DFT results

| crystal | space group | system | theory | remark | result |
|---|---|---|---|---|---|
| Te | C2/m, no. 12 | - | DFT-PBEsol | - | Fermi velocity averaged over the Fermi surface 7.612 10⁵ m/s |
| NaEuZn2 | P4/mmm | - | DFT-PBEsol | not the ground state; doubtful | Fermi velocity averaged over the Fermi surface 3.692 10⁵ m/s; spin polarisation of the electronic states near the Fermi level 15.25 % |
| CdTe | P63/mmc | on the lattice of MnTe | DFT-PBE | - | Fermi velocity averaged over the Fermi surface 4.927 10⁵ m/s |
| PdSe | P6$_3$/mmc, no. 194 | -1% strain applied along the [0001] axis | DFT-PBEsol | - | Fermi velocity averaged over the Fermi surface 4.532 10⁵ m/s; strain energy 0.426 meV/atom; tension-positive uniaxial stress -0.946 GPa |